{"formula": "a-SiO₂ surface at a coverage of 4.1 OH/nm²", "case": "band of the C-H stretch of CH bonded to two C and Hf (5 modes per cell) at the reacting site after the step O-H* + (O)2Hf(C5H5)(NMe2)* → (O)3Hf(C5H5)* + HNMe2 (earlier: HfCp(NMe2)3 binds at O-H and loses NMe2 as HNMe2, then the grafted group loses NMe2 as HNMe2 to another O-H), cell area 1.5 nm²", "xc": "r2SCAN+rVV10", "remark": "not checked against measurements; one small patch, and a learned potential made the glass; the product may have lower forms", "infrared intensity (per cell, field normal to the surface) [km/mol]": 0.4}
{"formula": "β-Si₃N₄(0001) surface terminated with 6.0 NH₂ and 6.0 NH per nm²", "case": "band of the rock of CH3 bonded to C (mixed with the skeletal bend at Mo bonded to four N; the 4th highest in wavenumber of 4 such; one mode per cell) at the reacting site after the step N-H* + Mo(NtBu)2(NMe2)2 → N-Mo(NtBu)2(NMe2)* + HNMe2, cell area 1.5 nm²", "xc": "r2SCAN+rVV10", "remark": "not checked against measurements; the product may have lower forms; less sure, as it couples to atoms that were held", "infrared intensity (per cell, field normal to the surface) [km/mol]": 0.0}